Simulation summary

an In vacancy with added H near the interface of amorphous HfO2 on amorphous In2O3, 3.0 Å into the amorphous In2O3 from interface 1 by TASK (remark: one site in one model; shallow levels aren't counted; includes a wider rearrangement of the stack) → equilibrium charge state for EF = E_VBM of a-In2O3 4 e, stable charge q with the Fermi energy at the amorphous In2O3 conduction-band edge -2 e